beta-Ta2H, r2SCAN-optimized geometry with lattice parameters a < b < c / r²SCAN with spin–orbit coupling + Boltzmann transport with a constant mean free path (remark: the same calculation in r2SCAN missed its lab check) / ordinary Hall coefficient R0 at 295 K in a weak field parallel to a (negative for electron-like carriers): 2.94 ×10⁻¹⁰ m³/C / ordinary Hall coefficient for B ∥ b and ωcτ ≪ 1 at 295 K (RH < 0 for electrons): 1.53 ×10⁻¹⁰ m³/C / weak-field ordinary Hall constant at 295 K for a c-axis field (positive if hole-like): 1.04 ×10⁻¹⁰ m³/C / orientationally averaged weak-field ordinary Hall coefficient at 295 K: 1.84 ×10⁻¹⁰ m³/C
pair of neutral B and Au atoms in vacuum, lowest state found, φ defined by V(r) = (Z_1Z_2e²/4πε_0r)φ(r) / scalar-relativistic r²SCAN (remark: not checked against measurements) / φ(r = 0.5 Å): 0.0556 / φ(r = 0.6 Å): 0.0381 / φ(r = 0.7 Å): 0.0260 / φ(r = 0.8 Å): 0.0173 / φ(r = 0.9 Å): 0.0113 / φ(r = 1 Å): 0.00735
aqueous [Si(C2H5O2)(OH)3], tetrahedral, singlet, ligand bound by 1 alcohol O, protonated at alcohol O; ligand, in any protonation state: ethylene glycol / ωB97M-V/SMD//B3LYP-D4 with no outer waters / Wiberg bond order from Si to the ligand's alcohol O: 0.73 / minimum Si–OH Wiberg bond order: 0.75 / highest Wiberg bond index (WBI) between Si and a hydroxide ligand: 0.76
amorphous Ga-Zn-O with Ga:Zn = 1:5, O atom (bonded to 1 Ga and 3 Zn; 3.20 Å from the defect) at an O vacancy holding one H (charge -1; as H on metal; the missing O was bonded to 1 Ga and 2 Zn; nearest metals Zn at 1.8 Å, Zn at 2.1 Å, Zn at 2.7 Å, Zn at 2.7 Å and Ga at 2.9 Å) / HSE06 on r²SCAN geometries (remark: such values missed their lab check; a learned potential made the glass; metals trap two of the electrons, and in HSE06 such forms are almost never as stable as charge +1) / C_Q(¹⁷O): -3.48 MHz
amorphous In-Ga-Zn oxide (In:Ga:Zn = 1:1:4), O atom (bonded to 2 In and 2 Zn; 2.99 Å from the defect) at an O vacancy (charge +2; the missing O was bonded to 1 In, 1 Ga and 2 Zn; nearest metals Ga at 2.0 Å, Zn at 2.1 Å, Zn at 2.6 Å, In at 2.7 Å and Zn at 3.2 Å) / r²SCAN (remark: such values missed their lab check; a learned potential made the glass; includes a lasting rearrangement of the glass) / C_Q(¹⁷O): 3.97 MHz / ηQ: 0.32
reaction RhCp(CO)2* → RhCp(CO)* + CO* on Rh(211) / RPBE//rev-vdW-DF2 (remark: this method puts whole depositions too far uphill; a bond is so stretched that an adsorbate may be little more than its pieces) / reaction energy for separately adsorbed reactants and products: -0.39 eV
nitrogen at the coincidence-lattice interface between the (001) faces of Mo and TiN, A = 0.79 nm² per solute, coincidence lattice of 8:9 surface meshes, azimuthal rotation 45°, TiN strained by -0.7% and -0.7% / RPBE (remark: the same calculation in r2SCAN missed its lab check; an idealized interface, with no sites tried inside the TiN) / solute-induced change in the work of separation per solute atom in the Rice-Wang model, solute on the TiN side after fracture (negative = embrittling): 2.05 eV
the transition state of the gas-phase abstraction MoOCl3 + CH3 → MoOCl2 + CH3Cl, triplet path / ωB97X-D3(BJ) / imag. freq. (abs. value): 485 1/cm / r(Mo–C) for the extra bond linking the two reactants: 3.92 Å / Mayer bond order (MBO) of the additional Mo–C bond linking the reactants: 0.16 / sum of Hirshfeld atomic charges Σq over the fragment from reactant 1: -0.10 e / fragment spin population of reactant 1: 1.36
TiC in #225, cobalt impurity atoms dissolved, rich conditions defined by equilibrium with the elemental solids or by vacancy formation energies falling to zero, other intermetallic or compound phases disregarded / optB86b-vdW on r²SCAN geometries (remark: the same calculation in r2SCAN missed its lab check; this route is in doubt) / equilibrium activation energy for diffusion by the Ti vacancy mechanism, relative to its most stable site (Ti-rich limit): 9.76 eV / equilibrium activation energy for diffusion by the C vacancy mechanism, relative to its most stable site (Ti-rich limit): 2.14 eV / equilibrium activation energy for diffusion by the Ti vacancy mechanism, relative to its most stable site (C-rich limit): 8.90 eV / equilibrium activation energy for diffusion by the C vacancy mechanism, relative to its most stable site (C-rich limit): 4.72 eV
otherwise H-covered Si0.5Ge0.5(001)-2×1, strained to the lattice of Si (−2.0%), reaction SiHCl3(g) → SiHCl2* + Cl* (dissociative adsorption) at the two atoms of one dimer (bare Si and bare Si), 2.36 nm² cell / r²SCAN+rVV10 (remark: not checked against measurements; one random arrangement of the alloy) / precursor-state adsorption energy before reaction (negative = bound): -0.41 eV / overall reaction energy, from the separated reactants to the product: -2.42 eV
gaseous WH, name: tungsten monohydride / ωB97M-V//ωB97X-D3(BJ) / spin multiplicity of the ground state: 6
amorphous In-Ga-Zn-O (In:Ga:Zn = 4:2:3), In atom (with a share of the trapped electrons; neighbours O at 2.20, 2.21, 2.33, 2.37 and 2.39 Å; nearest metal In at 3.18 Å; 2.86 Å from the defect) at interstitial H (charge -1; as a hydroxyl; nearest metals Zn at 2.5 Å, In at 2.7 Å, In at 2.7 Å, In at 2.9 Å and Ga at 3.1 Å) / LAK ΔSCF on r²SCAN geometries (remark: not checked against measurements; a learned potential made the glass; it may ionize in a larger cell; metals trap two of the electrons, and in HSE06 such forms are almost never as stable as charge +1; without the cell's charged background, about 0.2 eV higher per unit of positive charge) / ΔBE(In 3d) relative to the In mean in the defect-free film: -0.14 eV
reaction cyclo[C(CH2CH3)CH2CH2CHCH]* → EtCpH* + H* on Ir(211), EtCpH: 1-ethylcyclopentadiene / RPBE//rev-vdW-DF2 (remark: not checked against measurements) / reaction energy for separately adsorbed reactants and products: -0.65 eV
B1 MgO, P dopant on an O site, charge +1, spin 1, about D3d symmetry, nucleus: O with 6 Mg at 2.09 to 2.12 Å, 3.04 Å from the atom with the most spin, mean of 6 alike / PBEsol on HSE06 geometries / a_iso(¹⁷O): -1.02 MHz / A_dip(¹⁷O) (A∥ = A_iso + 2A_dip): -1.83 MHz / ¹⁷O quadrupolar coupling constant CQ: -0.71 MHz / atomic spin population (Voronoi partitioning): 0.020 electrons
undercoordinated Si site (one dangling bond, back bonds to Ge, O and Si) with additional hydrogen near the interface of HfO2/SiO2 on (001)-oriented Si0.75Ge0.25 pseudomorphically strained to Si, 0.6 Å deep in Si0.75Ge0.25, from interface 1 at its top (001) face bordering SiO2 / HISS (remark: one site in one model; a lower structure may be missing; the same calculation in HSE06 missed its lab check) / energy of reaction for passivation, with the atomic chemical potential fixed by H2 molecules and EF at the centre of the Si0.75Ge0.25 band gap (negative if energy is released): -1.33 eV
polar orthorhombic (Pca21) HfO2 with Y on 6.25% of the cation sites and compensating vacancies on 1.56% of the O sites, with the dopants filling adjacent cation planes in turn, normal to the polar phase's c axis, stress-free, Hf30Y2O63 cell, single domain, axis 1 the long one and 3 along the polarization as counted from fluorite / r²SCAN (remark: not checked against measurements) / elastic constant C44: 90 GPa / elastic constant C55: 84 GPa / elastic constant C66: 123 GPa